Simulation summary

Crystal & Case & Theory & Remark & Result \\
\hline
gaseous CF3COMe⁻ & doublet, anion of: 1,1,1-trifluoroacetone & ωB97X-D3(BJ) & - & Hirshfeld charge on the CH3 group -0.12 e; least positive Hirshfeld charge on one C atom that bears no H -0.14 e; most positive Hirshfeld charge on one C atom that bears no H 0.14 e; Hirshfeld charge on the O atom -0.44 e; least positive Hirshfeld charge on one F atom -0.17 e; most positive Hirshfeld charge on one F atom -0.12 e \\
gaseous TiCp(NMe2) & name: (cyclopentadienyl)(dimethylamido)titanium & PBE0-D3(BJ)//ωB97X-D3(BJ) & the singlet is spin-contaminated, so the true gap is probably about twice this & electronic energy of the singlet relative to the triplet 0.31 eV \\
reaction of [Cu(H2O)6]²⁺ with C4H4O5²⁻ in water to give [Cu(C4H4O5)(H2O)5] and H2O & ligand, in any protonation state: L-malate & PBE0-D3(BJ)/SMD//B3LYP-D4 with 12 explicit outer waters & the same calculation in ωB97M-V/SMD missed its lab check; the method's mean absolute error on like measurements is 2.2 log units & log10 of the binding constant at 25 °C 8.6 \\
gas-phase dissociative electron attachment e⁻ + n-C5H12 → CH3CH2CHCH2CH3⁻ + H & parent molecule: pentane & PBE0-D3(BJ)//ωB97X-D3(BJ) & not checked against measurements & thermochemical threshold energy at 0 K 4.18 eV \\